* orthorhombic Sn<sub>2</sub>GaLa<sub>3</sub> [Pnma, #62]: r2SCAN calculated band-gap energy 0.0 eV